First-principles data

bare Cu(111), surface Cu atom (bonded to 9 Cu, and to Si of the adsorbate; level with the adsorbate-free surface's top heavy atom) beside reacted SiCl4 (split into Cl3Si (on Cu) and Cl (on Cu)), coverage 1.14 per nm² | PBEsol ΔSCF on r2SCAN+rVV10 geometries (remark: its lab check passed, but had no case like this; other products may be lower) | core-level Cu 2p3/2 binding energy (from the Fermi level, calibrated to one measured line) 933.27 eV | core-level Cu 2p3/2 binding-energy shift (relative to the substrate's own line) 0.46 eV